Calculations on AlF3* → AlF2* + F* on the Al-terminated NiAl(100) surface with rev-vdW-DF2 (remark: this method missed its lab check) yield an activation barrier from the adsorbed reactant of 0.46 eV and an energy of the transition state relative to the gas-phase reactant of -2.26 eV.

With HSE06, we obtain for hafnium incorporated on the lanthanum sublattice complexed with a lanthanum vacancy (Hf(La)–V(La)) in A-La2O3 (energetically preferred configuration in each charge state) (remark: not checked against measurements) a relaxation volume (charge -2, Fermi level at the valence band top) of 7.0 Å³, a relaxation volume (charge -2, Fermi level at the conduction band bottom) of 5.3 Å³, a slope of the formation energy with tensile biaxial strain in the (001) plane (charge -2, Fermi level at the valence band top) of -22 meV/%, a slope of the formation energy with tensile strain under uniaxial stress along [100] (charge -2, Fermi level at the valence band top, minimum over orientations) of -23 meV/% and a slope of the formation energy with tensile strain under uniaxial stress along [100] (charge -2, Fermi level at the valence band top, maximum over orientations) of 19 meV/%.

With DD-PBE0 on HSE06 geometries, we obtain for carbon incorporated on the aluminum sublattice complexed with an aluminum vacancy (C(Al)–V(Al)) in alpha-Al2O3 (space group R-3c) (charge 0, spin 1, about C1 symmetry, nucleus: Al with 6 O at 1.81 to 2.05 Å, 10.75 Å from the atom with the most spin) (remark: the ground state is unsure) a quadrupole coupling eQVzz/h of ²⁷Al of 5.67 MHz and a net spin on the atom (in its Voronoi cell) of -0.007 electrons.

With LAK on r²SCAN geometries, we obtain for a Zn atom (bonded to 4 O at 1.94 to 2.01 Å) in amorphous In-Zn-O with In:Zn = 1:2 (melt-quench model no. 6, without defects) (remark: such values missed their lab check; a learned potential made the glass; the sign means little, as η is near 1) a quadrupole coupling C_Q of ⁶⁷Zn of -11.1 MHz.

With optB88-vdW//rev-vdW-DF2, we obtain for AlI4 on Al/Cu-terminated η2-CuAl(001) (axis setting b < c < a) (remark: the same calculation in rev-vdW-DF2 missed its lab check; some starts fell apart, so it may be short-lived) a formation energy (against Al(s), HI(g) and H2(g)) of -7.45 eV.

Calculations on a Hf atom (bonded to 10 C and 2 Cl) of intact adsorbed HfCp2Cl2 on clean TiN(100) (surface coverage 0.86 nm⁻²) with RPBE ΔSCF on r²SCAN+rVV10 geometries (remark: its lab check passed, but had no case like this; its calibration, in a metal, may not carry over; a charge-transfer final state, so the main line may lie higher; less sure for a transition metal in a compound) yield a core-level Hf 4f7/2 binding energy (from the Fermi level, calibrated to one measured line) of 15.68 eV.

With PBEsol ΔSCF on r²SCAN+rVV10 geometries, we obtain for a surface Hf atom (bonded to 6 O, and to F of the adsorbate; 1.1 Å below the adsorbate-free surface's top heavy atom) beside intact adsorbed SiF4 on pristine monoclinic HfO2(001) (surface coverage 0.95 nm⁻²) (remark: its lab check passed, but had no case like this; the surface is metastable, as it has a lower form; its calibration, in a metal, may not carry over; at best metastable, as a reacted form is lower; a bond of the surface opens; less sure for a transition metal in a compound) a core-level Hf 4f7/2 binding energy (from the vacuum level of the adsorbate-free surface, calibrated to one measured line) of 22.05 eV.

With LDA on PBEsol geometries, we obtain for randomly placed Ru atoms on Mo sites in Mo (space group Im-3m) (3.0 per 100 lattice sites) a density of states at the Fermi level of 0.69 states/(eV atom).

Calculations on an ordered alloy with Zr on 1 of 16 Ru sites in Ru (space group P63/mmc) (neutral Ru15Zr cell of symmetry P-6m2, in tension along [0001], other stresses relaxed) with r2SCAN (remark: run without spin, though a magnetic state lies lower at the highest stress) yield a transverse strain (perpendicular to the load and to [2-1-10], at 11.2% tensile strain) of -2.2 %, a transverse strain (perpendicular to the load and to [2-1-10], at 12.5% tensile strain) of -2.4 % and a transverse strain (perpendicular to the load and to [2-1-10], at 15% tensile strain) of -2.8 %.

With ωB97X-D3(BJ), we obtain for the gas-phase protolysis Ni(acac)2 + (CH3)3CNH2 → Ni((CH3)3CNH)(acac) + Hacac (Hacac: acetylacetone (enol), acac: acetylacetonate) a Ni-N distance (new bond in the first product) of 1.78 Å, a Ni-N Mayer bond order (new bond in the first product) of 1.09, a Hirshfeld charge on the Ni in the first product of 0.32 e, a H-O distance (new bond in the second product) of 1.01 Å and a H-O Mayer bond order (new bond in the second product) of 0.86.

Calculations on the elementary step Ir(hfac)(CO)2* → Ir(CF3C(O)CC(CF3)O)(CO)2* + H* on Zn-precovered Ir(111) (15.5 Zn/nm²) (1.61 nm² cell, hfac: hexafluoroacetylacetonate) with rev-vdW-DF2 yield a C-H distance in the transition state (breaking bond) of 1.92 Å, a magnitude of the transition state's imaginary frequency (rigid slab) of 669 cm-1, a net Bader charge on the adsorbate in the transition state of -1.64 e and a zero-point correction to the forward barrier of -0.24 eV.

With HSE06, we obtain for tungsten incorporated on the cadmium sublattice (W(Cd)) in CdTe (atoms exchanged with reservoirs of the pure elements) (remark: a hybrid suits this metal reservoir poorly; not checked against measurements) a formation energy with Fermi level at valence band top (charge +2) of 2.65 eV and a formation energy with Fermi level at valence band top (charge +1) of 3.38 eV.